| Compound | Case | Theory | Remark | F-F distance at the transition state, a bond that the reaction breaks [Å] | ω_imag at the TS, lower bound on its absolute value [cm⁻¹] |
|---|---|---|---|---|---|
| Si0.5Ge0.5(100)-(2×1) surface, each dimer atom capped by one F | etch step F2(g) → F (on a further Ge and a further Ge) + F (on its neighbour Si), with the surface's Ge-Ge parted (the first reaction of F2 near the Ge-Si back bond of (*Si)2GeF2; once the site has reacted with 1 F2), starting geometry around one Ge atom: Ge-F bonds of 1.72 and 1.77 Å, Ge-Si bonds of 2.39 and 2.40 Å, in a cell of 1.22 nm² | r2SCAN+rVV10 | one random arrangement of the alloy; the saddle may be that of another motion | 1.41 | 86 |